r2SCAN on r2SCAN+rVV10 geometries predicts that an I atom (bonded to Hf; one of 2 alike) of intact adsorbed HfI4 on Si(100)-p(2×2) (clean, buckled dimers) (coverage 0.85 per nm²) has a ground-state q_Bader(I) of -0.52 e, an I Bader charge (core-hole state, incl. hole charge) of 0.09 e and a screening electrons gained by the adsorbate with the core hole (Bader count, which overstates charge transfer) of 0.37. r2SCAN on r2SCAN+rVV10 geometries predicts that an I atom (bonded to 3 Rh of the surface; one of 3 alike) of reacted SiI4 (split into ISi (on Rh) and 3 × I (on Rh)) on clean Rh(111) surface (coverage 1.01 per nm²) (remark: other products may be lower) has a ground-state q_Bader(I) of -0.06 e, an I Bader charge (core-hole state, incl. hole charge) of 0.12 e and a screening electrons gained by the adsorbate with the core hole (Bader count, which overstates charge transfer) of 0.90. r2SCAN on r2SCAN+rVV10 geometries predicts that an I atom (bonded to Si; one of 2 alike) of intact adsorbed SiI4 on bare RuAl(110) surface (coverage 1.00 per nm²) (remark: at best metastable, as a reacted form is lower) has a ground-state q_Bader(I) of -0.48 e. r2SCAN on r2SCAN+rVV10 geometries gives an I atom (bonded to Hf of the surface; accepting an H bond from O) of reacted HfI4 (split into HfI3 (on Hf and O) and I (on Hf)) on (-111)-oriented monoclinic HfO2 after surface hydroxylation (2.3 × 10¹⁴ terminal and 2.3 × 10¹⁴ bridging OH groups/cm²) (coverage 0.76 per nm²) (remark: other products may be lower) a ground-state q_Bader(I) of -0.59 e, an I Bader charge (core-hole state, incl. hole charge) of 0.11 e and a screening electrons gained by the adsorbate with the core hole (Bader count, which overstates charge transfer) of 0.24. r2SCAN on r2SCAN+rVV10 geometries predicts that an I atom (bonded to Hf, and to 3 Mo of the surface) of intact adsorbed HfI4 on Mo(110)-(2×1) with 0.5 ML of O in threefold hollow sites (coverage 0.89 per nm²) has a ground-state q_Bader(I) of -0.39 e, an I Bader charge (core-hole state, incl. hole charge) of 0.02 e and a screening electrons gained by the adsorbate with the core hole (Bader count, which overstates charge transfer) of 0.69. r2SCAN on r2SCAN+rVV10 geometries gives an I atom (in HfI3; bonded to Hf; accepting 2 H bonds from O; one of 3 alike) of the adsorbed product of the step O-H* + HfI4 → O-HfI3* + HI on hydroxyl-covered (0001) face of alpha-Al2O3 bearing 15.3 bridged OH groups per square nanometre (coverage 0.73 per nm²) (remark: the product may have lower forms) a ground-state q_Bader(I) of -0.65 e, an I Bader charge (core-hole state, incl. hole charge) of 0.07 e, a screening electrons gained by the adsorbate with the core hole (Bader count, which overstates charge transfer) of 0.19 and a CLS_max − CLS_min for I 3d5/2 over like atoms (initial state) of 0.16 eV. r2SCAN on r2SCAN+rVV10 geometries predicts that an I atom (in HfI3; bonded to Hf, and to Ir of the surface; one of 2 alike) of reacted HfI4 (split into HfI3 (on Ir and O) and I (on Ir)) on Ir(111), with a quarter layer of O in fcc hollows (2×2) (coverage 0.98 per nm²) (remark: other products may be lower) has a ground-state q_Bader(I) of -0.23 e, an I Bader charge (core-hole state, incl. hole charge) of 0.11 e, a screening electrons gained by the adsorbate with the core hole (Bader count, which overstates charge transfer) of 0.75 and a CLS_max − CLS_min for I 3d5/2 over like atoms (initial state) of 0.12 eV.